[PBEsol on r2SCAN+rVV10 geometries] Ruddlesden-Popper Sr5Ti4O13 with 2 K_Sr + 2 Ta_Ti in a supercell of 2 formula units, minimum-energy arrangement found, unstressed, space group C2, Ruddlesden-Popper parent axes a ≤ b (remark: not checked against measurements): mean Born effective charge of Sr along a = 2.51 e, mean Born effective charge of Sr along b = 2.51 e, mean Born effective charge of Sr along c = 2.53 e, mean Born effective charge of K along a = 1.11 e, mean Born effective charge of K along b = 1.11 e, mean Born effective charge of K along c = 1.58 e